- 6R-TaSe2 (space group R3m), W substituting for Ta (site 1 of 2), 1 in 8: rVV10 unit-cell edge length a 3.498 Å, c-axis lattice parameter 38.17 Å, avg. dopant–NN distance (6 neighbors) 2.606 Å, ΔV_atom/V_atom -0.972 %
- ScIn4GaN6 (space group No. 8), sulfur substituting for nitrogen (site 5 of 6), 1 of 18 replaced: r²SCAN unit-cell edge length a 12.78 Å, unit-cell edge length b 3.528 Å, c-axis lattice parameter 8.328 Å, avg. dopant–NN distance (4 neighbors) 2.478 Å, ΔV_atom/V_atom 3.473 %
- SrCa3Pd4 (space group P4/mmm): r²SCAN unit-cell edge length a 5.036 Å, c-axis lattice parameter 7.132 Å, volumetric mass density 5.816 g/cm3, average nearest-neighbour interatomic distance 3.055 Å, mean interatomic distance between palladium and its 14 nearest neighbouring atoms 3.291 Å
- Ir2BiO6 (space group No. 162): r²SCAN (remark: not the ground state) unit-cell edge length a 5.277 Å, c-axis lattice parameter 4.781 Å, volumetric mass density 9.929 g/cm3, average nearest-neighbour interatomic distance 2.021 Å, mean interatomic distance between bismuth and its 6 nearest neighbouring atoms 2.354 Å